Calculated properties

VMoTeSe<sub>3</sub> (P3m1, #156) was studied in r2SCAN+rVV10 (remark: metallic, and in good metals electrons carry most of the heat), where its K/G equals 1.60, its longitudinal sound velocity equals 3.55 km s⁻¹, its shear wave velocity equals 2.07 km s⁻¹, its average sound velocity equals 2.30 km s⁻¹, its θ<sub>D</sub> equals 245 K and its minimal lattice thermal conductivity (k<sub>min</sub>) equals 0.55 W m-1 K-1.